Calculated properties

Cr(CO)<sub>6</sub> on an a-HfO<sub>2</sub> surface with an OH density of 6.7 nm⁻², adsorbed as the whole molecule, 0.84 per square nanometre | ωB97M-V//r2SCAN+rVV10 (remark: not checked against measurements; one small patch, and a learned potential made the glass) | adsorption energy (negative if bound): -0.80 eV
pyridine adsorbed on amorphous SiO2 with 4.1 OH per nm², coverage 0.69 per nm², intact | HSE06-D3//r2SCAN+rVV10 (remark: the same calculation in r2SCAN+rVV10 missed its lab check; one small patch, and a learned potential made the glass; the surface is metastable, as it has a lower form) | adsorption energy (negative if bound): -1.28 eV
EtNH2 adsorbed on fluorinated α-Al2O3(0001), with 15.3 bridging F per nm², coverage 0.73 per nm², intact | rev-vdW-DF2//r2SCAN+rVV10 (remark: not checked against measurements) | adsorption energy (negative if bound): -0.26 eV
HfI<sub>4</sub> adsorbed on clean Si(100)-(2×2), primitive cell, buckled dimers, adsorbed as the whole molecule, 0.85 per square nanometre | RPBE-D3//r2SCAN+rVV10 (remark: the same calculation in r2SCAN+rVV10 missed its lab check) | adsorption energy (negative if bound): -1.95 eV